Computed values

DFT (PBEsol) predicts that SrCu2GeP (#107) (lattice parameters set to SrPd2GeP values) has a calculated band gap of 0.00 eV.

r²SCAN+rVV10 gives Na2MgSnSe4 (I-4) (at 1 GPa) (remark: doubtful: it relaxed to a cell whose proportions differ from the given one's by over 8%) a calculated band gap of 2.13 eV.

DFT (PBEsol) predicts that YPtAs (P-6m2) has a calculated band gap of 0.00 eV.

WC gives LaAuZn2Sn (#107) (lattice parameters set to SrAuZn2Sn values) a calculated band gap of 0.00 eV.

DFT-LDA gives GaAlAs2 (#10) (remark: doubtful: the gap is so narrow that the bands may be crossed or inverted) a calculated band gap of 0.06 eV.

evGW@r²SCAN gives Cd3SbBr3 (#6) a calculated band gap of 1.56 eV.

HSE03 predicts that SrMgPdGe2 (#119) (strained +1.5% in shear between [100] and [001]) has a calculated band gap of 0.00 eV.

Measurements on C (diamond, Fd-3m) find a band gap of 5.4 eV (298 K). hybrid DFT (HSE06) predicts that C (R-3m) has a calculated band gap of 0.00 eV.

DFT-LDA gives Ga4Al3PAs6 (R3m) (+3% uniaxial strain along [0001]) a calculated band gap of 0.54 eV.

B3PW91 predicts that CsK2InCl6 (#146) ((0001) in-plane biaxial strain of +1%) has a calculated band gap of 5.42 eV.

When unstrained Ta2O5 (phase not stated) is measured, the band gap is 4.0 eV. DD-r²SCANH gives Ta2O5 (Pmmn) (-0.8% biaxial strain in the (100) plane) (remark: doubtful: the cell's symmetry or starting geometry may have kept it from a lower structure) a calculated band gap of 4.27 eV.

hybrid DFT (HSE06) gives Ni4GaGe3 (Im-3m) a calculated band gap of 0.00 eV.

DFT (r2SCAN) gives AgBO2 (I-42d) a calculated band gap of 1.68 eV.

DFT (r2SCAN) predicts that AcZn2VN4 (#121) (ε_[001] = +2%, uniaxial) has a calculated band gap of 1.41 eV.

hybrid DFT (HSE06) predicts that Li2TlSbO4 (#121) (lattice parameters set to Li2TlAsO4 values) has a calculated band gap of 2.39 eV.

When unstrained CuInSe2 (chalcopyrite, I-42d) is measured, the band gap is 1.02 eV. hybrid DFT (HSE06) gives chalcopyrite copper indium diselenide (#122) (ε_[110] = +0.8%, uniaxial) a calculated band gap of 0.76 eV.